Calculated properties

| Compound | Symmetry | Theory | Result |
|---|---|---|---|
| MgIn₃Bi₂ | I4₁/amd | r2SCAN+rVV10 | free-carrier plasma energy without interband screening 4.40 eV; minimum unscreened plasma energy over polarizations 3.69 eV; lowest plasmon excitation energy 11.58 eV; LSPR quality factor −ε′/ε″ (λ = 633 nm) 0.51; absorptance averaged over the solar spectrum in the opaque limit 28 %; light transmittance τv of a 10 nm layer 14 % |
| CrB-type ThRh | - | r²SCAN | free-carrier plasma energy without interband screening 5.47 eV; minimum unscreened plasma energy over polarizations 4.49 eV; lowest plasmon excitation energy 12.49 eV; absorptance averaged over the solar spectrum in the opaque limit 43 %; light transmittance τv of a 10 nm layer 20 %; hyperbolic window width 0.00 eV |
| Ag₂Sn₂Bi | P4/mbm | r²SCAN | free-carrier plasma energy without interband screening 5.80 eV; minimum unscreened plasma energy over polarizations 5.55 eV; lowest plasmon excitation energy 11.03 eV; LSPR quality factor −ε′/ε″ (λ = 633 nm) 1.1; absorptance averaged over the solar spectrum in the opaque limit 20 %; light transmittance τv of a 10 nm layer 15 % |
| YIrAs | P-62m | r²SCAN | free-carrier plasma energy without interband screening 2.59 eV; minimum unscreened plasma energy over polarizations 1.53 eV; lowest plasmon excitation energy 18.45 eV; absorptance averaged over the solar spectrum in the opaque limit 51 %; light transmittance τv of a 10 nm layer 30 %; hyperbolic window width 0.00 eV |
| CaSn₃ | P4mm | r²SCAN | free-carrier plasma energy without interband screening 4.14 eV; minimum unscreened plasma energy over polarizations 3.44 eV; lowest plasmon excitation energy 13.09 eV; LSPR quality factor −ε′/ε″ (λ = 633 nm) 1.1; absorptance averaged over the solar spectrum in the opaque limit 20 %; light transmittance τv of a 10 nm layer 16 % |
| cubic dititanium carbide | - | r²SCAN | free-carrier plasma energy without interband screening 2.65 eV; lowest plasmon excitation energy 17.40 eV; LSPR quality factor −ε′/ε″ (λ = 633 nm) 0.22; absorptance averaged over the solar spectrum in the opaque limit 46 %; light transmittance τv of a 10 nm layer 35 %; average imaginary part of the interband relative permittivity (800–2500 nm) 39 |
| Mg₄Rh₇As₆ | Im-3m | r²SCAN | free-carrier plasma energy without interband screening 2.57 eV; LSPR quality factor −ε′/ε″ (λ = 633 nm) 0.04; absorptance averaged over the solar spectrum in the opaque limit 47 %; light transmittance τv of a 10 nm layer 24 %; average imaginary part of the interband relative permittivity (800–2500 nm) 24 |
| LaNiGa2 | Cmmm | r²SCAN | free-carrier plasma energy without interband screening 4.00 eV; minimum unscreened plasma energy over polarizations 2.02 eV; lowest plasmon excitation energy 13.35 eV; LSPR quality factor −ε′/ε″ (λ = 633 nm) 0.07; absorptance averaged over the solar spectrum in the opaque limit 45 %; light transmittance τv of a 10 nm layer 32 % |
| Pt2InSn2 | P63/mmc | r²SCAN | free-carrier plasma energy without interband screening 5.70 eV; minimum unscreened plasma energy over polarizations 4.18 eV; lowest plasmon excitation energy 14.05 eV; LSPR quality factor −ε′/ε″ (λ = 633 nm) 0.10; absorptance averaged over the solar spectrum in the opaque limit 37 %; light transmittance τv of a 10 nm layer 26 % |
| La₂Ru₂Al | Cmce | r²SCAN | free-carrier plasma energy without interband screening 2.89 eV; minimum unscreened plasma energy over polarizations 2.76 eV; lowest plasmon excitation energy 11.77 eV; absorptance averaged over the solar spectrum in the opaque limit 44 %; light transmittance τv of a 10 nm layer 17 %; hyperbolic window width 0.00 eV |
| Ta₃PdN | Cmcm | r²SCAN | free-carrier plasma energy without interband screening 3.02 eV; minimum unscreened plasma energy over polarizations 2.43 eV; lowest plasmon excitation energy 20.04 eV; absorptance averaged over the solar spectrum in the opaque limit 42 %; light transmittance τv of a 10 nm layer 18 %; hyperbolic window width 0.00 eV |
| La5RuZn2 | Pbam | r²SCAN | free-carrier plasma energy without interband screening 2.15 eV; minimum unscreened plasma energy over polarizations 1.81 eV; lowest plasmon excitation energy 11.10 eV; LSPR quality factor −ε′/ε″ (λ = 633 nm) 0.22; absorptance averaged over the solar spectrum in the opaque limit 39 %; light transmittance τv of a 10 nm layer 23 % |
| Ni3PtGe4 | Pm | r²SCAN | free-carrier plasma energy without interband screening 4.60 eV; minimum unscreened plasma energy over polarizations 3.96 eV; lowest plasmon excitation energy 19.11 eV; absorptance averaged over the solar spectrum in the opaque limit 44 %; light transmittance τv of a 10 nm layer 22 %; hyperbolic window width 0.00 eV |
| Zr₂RuZn₃ | R-3m | r²SCAN | free-carrier plasma energy without interband screening 4.13 eV; minimum unscreened plasma energy over polarizations 4.03 eV; lowest plasmon excitation energy 15.84 eV; LSPR quality factor −ε′/ε″ (λ = 633 nm) 0.06; absorptance averaged over the solar spectrum in the opaque limit 39 %; light transmittance τv of a 10 nm layer 22 % |
| BaMg₂GeSi | I4mm | r²SCAN | free-carrier plasma energy without interband screening 1.94 eV; minimum unscreened plasma energy over polarizations 1.80 eV; lowest plasmon excitation energy 12.14 eV; absorptance averaged over the solar spectrum in the opaque limit 55 %; light transmittance τv of a 10 nm layer 23 %; hyperbolic window width 0.00 eV |
| Ca₂MgCu₃ | P6₃/mmc | r²SCAN | free-carrier plasma energy without interband screening 4.89 eV; lowest plasmon excitation energy 10.65 eV; LSPR quality factor −ε′/ε″ (λ = 633 nm) 2.4; absorptance averaged over the solar spectrum in the opaque limit 22 %; light transmittance τv of a 10 nm layer 51 %; hyperbolic window width 0.00 eV |
| CuZnSb | F-43m | r²SCAN | free-carrier plasma energy without interband screening 5.84 eV; lowest plasmon excitation energy 14.77 eV; absorptance averaged over the solar spectrum in the opaque limit 41 %; light transmittance τv of a 10 nm layer 11 %; average imaginary part of the interband relative permittivity (800–2500 nm) 5.8 |
| Pt₁₂AuSb₃ | P4/mmm | r²SCAN | free-carrier plasma energy without interband screening 2.22 eV; minimum unscreened plasma energy over polarizations 2.00 eV; lowest plasmon excitation energy 22.89 eV; absorptance averaged over the solar spectrum in the opaque limit 40 %; light transmittance τv of a 10 nm layer 13 %; hyperbolic window width 0.00 eV |
| Sc6Sb2As3Te | C2/m | r²SCAN | free-carrier plasma energy without interband screening 3.13 eV; minimum unscreened plasma energy over polarizations 2.89 eV; lowest plasmon excitation energy 16.62 eV; absorptance averaged over the solar spectrum in the opaque limit 59 %; light transmittance τv of a 10 nm layer 36 %; hyperbolic window width 0.00 eV |
| ScCo₄P₂ | P4₂/mnm | r²SCAN | free-carrier plasma energy without interband screening 2.23 eV; minimum unscreened plasma energy over polarizations 1.78 eV; lowest plasmon excitation energy 19.77 eV; LSPR quality factor −ε′/ε″ (λ = 633 nm) 0.16; absorptance averaged over the solar spectrum in the opaque limit 42 %; light transmittance τv of a 10 nm layer 25 % |
| Sc3RuRh2Si3 | Amm2 | r²SCAN | free-carrier plasma energy without interband screening 4.47 eV; minimum unscreened plasma energy over polarizations 1.61 eV; lowest plasmon excitation energy 18.14 eV; absorptance averaged over the solar spectrum in the opaque limit 43 %; light transmittance τv of a 10 nm layer 30 %; hyperbolic window width 0.88 eV |
| MoNiAs₂ | P6₃/mmc | r²SCAN | free-carrier plasma energy without interband screening 3.31 eV; lowest plasmon excitation energy 21.45 eV; absorptance averaged over the solar spectrum in the opaque limit 48 %; light transmittance τv of a 10 nm layer 20 %; hyperbolic window width 0.00 eV; average imaginary part of the interband relative permittivity (800–2500 nm) 26 |
| Zr₆Sn₂Si | P-62m | r²SCAN | free-carrier plasma energy without interband screening 2.66 eV; minimum unscreened plasma energy over polarizations 1.63 eV; lowest plasmon excitation energy 16.36 eV; LSPR quality factor −ε′/ε″ (λ = 633 nm) 0.25; absorptance averaged over the solar spectrum in the opaque limit 46 %; light transmittance τv of a 10 nm layer 35 % |
| Hf2Ir3Pt3 | Pmmm | r²SCAN | free-carrier plasma energy without interband screening 4.92 eV; minimum unscreened plasma energy over polarizations 4.35 eV; lowest plasmon excitation energy 13.87 eV; absorptance averaged over the solar spectrum in the opaque limit 46 %; light transmittance τv of a 10 nm layer 23 %; hyperbolic window width 0.00 eV |
| Tl2Ag2F7 | Cmmm | r²SCAN | free-carrier plasma energy without interband screening 2.58 eV; minimum unscreened plasma energy over polarizations 1.41 eV; lowest plasmon excitation energy 1.82 eV; interband transition threshold 4.67 eV; spectral width of the transmission window above the plasmon 2.85 eV; absorptance averaged over the solar spectrum in the opaque limit 72 % |
| LaBe₁₃ | Fm-3c | r²SCAN | free-carrier plasma energy without interband screening 4.00 eV; lowest plasmon excitation energy 15.81 eV; absorptance averaged over the solar spectrum in the opaque limit 46 %; light transmittance τv of a 10 nm layer 29 %; average imaginary part of the interband relative permittivity (800–2500 nm) 20 |
| SrLaTe₂ | P-3m1 | r2SCAN+rVV10 | free-carrier plasma energy without interband screening 2.62 eV; minimum unscreened plasma energy over polarizations 0.45 eV; lowest plasmon excitation energy 1.36 eV; spectral width of the transmission window above the plasmon 0.00 eV; absorptance averaged over the solar spectrum in the opaque limit 67 %; light transmittance τv of a 10 nm layer 81 % |
| Ti₄RhZn | P4/mmm | r²SCAN | free-carrier plasma energy without interband screening 3.64 eV; minimum unscreened plasma energy over polarizations 2.27 eV; lowest plasmon excitation energy 15.12 eV; LSPR quality factor −ε′/ε″ (λ = 633 nm) 0.01; absorptance averaged over the solar spectrum in the opaque limit 42 %; light transmittance τv of a 10 nm layer 17 % |
| Mg₂NiCu₅ | P4/mmm | r²SCAN | free-carrier plasma energy without interband screening 6.99 eV; minimum unscreened plasma energy over polarizations 6.90 eV; lowest plasmon excitation energy 10.39 eV; LSPR quality factor −ε′/ε″ (λ = 633 nm) 1.3; absorptance averaged over the solar spectrum in the opaque limit 25 %; light transmittance τv of a 10 nm layer 35 % |
| La₂PdAu | Pmc2₁ | r²SCAN | free-carrier plasma energy without interband screening 2.94 eV; minimum unscreened plasma energy over polarizations 2.75 eV; lowest plasmon excitation energy 11.14 eV; LSPR quality factor −ε′/ε″ (λ = 633 nm) 0.14; absorptance averaged over the solar spectrum in the opaque limit 43 %; light transmittance τv of a 10 nm layer 33 % |
| ScNbCu | P4/nmm | r²SCAN | free-carrier plasma energy without interband screening 4.18 eV; minimum unscreened plasma energy over polarizations 3.45 eV; lowest plasmon excitation energy 13.75 eV; absorptance averaged over the solar spectrum in the opaque limit 42 %; light transmittance τv of a 10 nm layer 22 %; hyperbolic window width 0.00 eV |
| HfAg₄Zn₅ | P4/mmm | r²SCAN | free-carrier plasma energy without interband screening 6.46 eV; minimum unscreened plasma energy over polarizations 5.53 eV; lowest plasmon excitation energy 12.23 eV; LSPR quality factor −ε′/ε″ (λ = 633 nm) 1.9; absorptance averaged over the solar spectrum in the opaque limit 25 %; light transmittance τv of a 10 nm layer 42 % |